DFT results

Within r2SCAN+rVV10, R-3 MgTiO3(0001) on Fm-3m GeTe(111), fit 2 is found to have a W_sep of 0.772 J m⁻², a shortest film–substrate distance of 1.95 Å and a potential step due to the interface dipole of -2.78 eV.

Within r2SCAN+rVV10, Pnma Sr₃SiO (010) with a P-3m1 Sb₂Te (0001) overlayer (remark: this method failed a lab check: work of separation) is found to have a W_sep of 1.00 J m⁻².